DFT results

cyclopentadiene (C5H6) on the mixed Al/Rh termination of RhAl(110) was studied in rev-vdW-DF2 (remark: this method missed its lab check on binding energies), where its ΔG<sub>ads</sub> (harmonic approximation, 200 °C, 10 Pa) equals -0.29 eV, its ΔG<sub>ads</sub> (harmonic approximation, 300 °C, 10 Pa) equals -0.01 eV and its ΔG<sub>ads</sub> (harmonic approximation, 400 °C, 10 Pa) equals 0.27 eV.
Within optB88-vdW//rev-vdW-DF2, HCl adsorbed at the Ru/Si-terminated (110) face of CsCl-type RuSi (remark: the same calculation in rev-vdW-DF2 missed its lab check on binding energies) is found to have a ΔG<sub>ads</sub> (harmonic approximation, 200 °C, 10 Pa) of 0.73 eV, a ΔG<sub>ads</sub> (harmonic approximation, 300 °C, 10 Pa) of 0.93 eV and a ΔG<sub>ads</sub> (harmonic approximation, 400 °C, 10 Pa) of 1.12 eV.
Within RPBE//rev-vdW-DF2, Hdmpd adsorbed on Ru(10-15) (Hdmpd: 2,4-dimethyl-1,3-pentadiene) (remark: the same calculation in rev-vdW-DF2 missed its lab check on binding energies) is found to have a ΔG<sub>ads</sub> (harmonic approximation, 200 °C, 10 Pa) of -0.14 eV, a ΔG<sub>ads</sub> (harmonic approximation, 300 °C, 10 Pa) of 0.16 eV and a ΔG<sub>ads</sub> (harmonic approximation, 400 °C, 10 Pa) of 0.46 eV.
Cl/HfSi(210) (adatom, Si-terminated surface, b < c < a) was studied in r2SCAN+rVV10//rev-vdW-DF2 (remark: the same calculation in rev-vdW-DF2 missed its lab check on binding energies), where its ΔG<sub>ads</sub> (harmonic approximation, 200 °C, 10 Pa) equals -3.13 eV, its ΔG<sub>ads</sub> (harmonic approximation, 300 °C, 10 Pa) equals -2.93 eV and its ΔG<sub>ads</sub> (harmonic approximation, 400 °C, 10 Pa) equals -2.73 eV.